We ran mBEEF on a neutral selenium vacancy defect (v_Se) (4-fold site) in indium selenide In2Se5 in I4/m, no. 87 (In-rich environment, 28 atoms per supercell) (remark: doubtful: it includes the strain energy of another functional's geometry) and found that its E_f is 1.25 eV.